First-principles data

ZrMoSe3Te [P3m1, No. 156] ((0001)-plane biaxial strain: +1%) was studied in r2SCAN+rVV10, where its strain normal to the (0001) plane equals -0.593 %.
ZnRhF6 [R-3, No. 148] ((0001)-plane biaxial strain: +1.6%) was studied in r²SCAN, where its strain normal to the (0001) plane equals -1.157 %.
TiAg3 [P6_3/mmc, No. 194] ((0001)-plane biaxial strain: -2%) was studied in GGA-PBEsol, where its strain normal to the (0001) plane equals 1.457 %.
BaCdOSe [P6_3mc, No. 186] ((0001)-plane biaxial strain: +0.75%) was studied in r²SCAN, where its strain normal to the (0001) plane equals -0.843 %.